oxygen on Ru(0001), after 10 L of O2 at 300 K | kinetic Monte Carlo on PET-MAD (a learned potential) | oxygen coverage 0.76 ML